Simulation summary

When gaseous La(vinyl)3⁺ (doublet, rearranged, cation of: trivinyllanthanum) is calculated with ωB97X-D3(BJ), the distance between the closest pair of lanthanum and carbon atoms is 2.376 Å.